DFT results

With r²SCAN+rVV10, we obtain for the reaction O-H* + InMe2(dmp) → O-InMe(dmp)* + CH4 (first ligand exchange; dmp = 3-dimethylaminopropyl) on hydroxylated rutile SnO2(110), with 4.7 terminal OH and 4.7 bridging OH per nm² (1.29 nm² cell) (remark: other bonds change too; sensitive to the slab's thickness) a ΔZPE‡ (transition state minus adsorbed state) of -0.09 eV, a ZPE contribution to the saddle-point energy relative to the separated reactants of -0.08 eV and a ΔE_ZPE of the overall reaction, from separated reactants to separated products of 0.00 eV.